monoclinic SbSiTe2Y4 (space group No. 10) was studied in HSE06, where its formation energy equals -1.44 eV per atom.
Within TM, a (0 1 0)-oriented orthorhombic AsLi2NaO4 surface (space group No. 31) (slab thickness = 10.4 Å) (remark: doubtful: it includes the strain energy of another functional's geometry) is found to have an E_surf of 0.53 J/m^2.
a (0 0 1)-oriented monoclinic O8Pb2TeU surface (space group No. 14) (slab thickness = 11.9 Å) was studied in r²SCAN, where its electron affinity equals 4.09 eV.
ZrTi2Ni4Ge4 (space group Imm2) was studied in r²SCAN, where its cell volume per atom equals 14.2 Å^3/atom.
Nickel-site iron (Fe(Ni)) in tetragonal intermetallic TiRh2Ni (space group No. 123) (on 1 of 8 sublattice sites) was studied in r²SCAN (remark: doubtful), where its unit-cell edge length a equals 3.856 Å, its c lattice constant equals 3.561 Å, its ⟨d⟩ from the doped site to its 12 NNs equals 2.682 Å and its volumetric strain based on volume per atom equals 0.811 %.
Within r²SCAN, Sc substituting for Pt in A15 Nb3Pt (space group Pm-3n) (1 in 8) is found to have a DOS near EF (about ±0.4 eV) of 0.961 states/eV per atom.
Within LDA, the (100) surface of Cs2HgClBr3 (space group Immm) (10.9 Å film) (remark: doubtful: it includes the strain energy of another functional's geometry) is found to have an E_surf of 0.19 J/m^2.
Within PET-MAD-S 1.6 (machine-learned potential), the (100) surface of TiRhPtAu (space group I-4m2) (7.9 Å film) is found to have an E_surf of 2.12 J/m^2.
Phosphorus-site antimony (Sb(P)) in β′-LiNiO4P (on 1 of 6 sublattice sites) was studied in PBEsol+DMFT, where its maximum long-time d-shell magnetic moment in the paramagnetic phase equals 1.889 Bohr magnetons and its largest unscreened (instantaneous) d-shell local moment equals 1.918 Bohr magnetons.
A neutral rhodium vacancy (V(Rh)) (next to 9 Rh and 3 W) in hexagonal intermetallic WRh5 (space group No. 189) (36 atoms/cell) was studied in HISS, where its DOS near EF (about ±0.4 eV) equals 0.655 states/eV per atom.
Within BEEF-vdW, cubic platinum selenide PtSe (space group No. 225) is found to have a compression modulus of 116 GPa.
Within r2SCAN+D3(BJ)-ATM, tetragonal titanium vanadium nitride TiV2N (space group No. 129) is found to have a DOS near EF (about ±0.2 eV) of 0.736 states/eV per atom.